According to HSE06 on r2SCAN geometries, a Zn atom (bonded to 4 O; 2.70 Å from the defect) at interstitial H (charge -1; as a hydroxyl; nearest metals In at 2.5 Å, In at 2.7 Å, Zn at 2.7 Å, In at 2.7 Å and In at 2.9 Å) in reduced-density amorphous InGaZnO<sub>4</sub> (ρ = 5.53 g cm⁻³) (remark: such values missed their lab check; a learned potential made the glass; metals trap two of the electrons, and in HSE06 such forms are almost never as stable as charge +1; includes a lasting rearrangement of the glass) has a QCC C_Q for Zn-67 of 22.9 MHz. At the HSE06 on r2SCAN geometries level, a Zn atom (bonded to 4 O at 1.93 to 2.10 Å) in amorphous In-Zn-O with In:Zn = 1:3 (pristine, quenched model 4) (remark: such values missed their lab check; a learned potential made the glass) shows a QCC C_Q for Zn-67 of -22.3 MHz.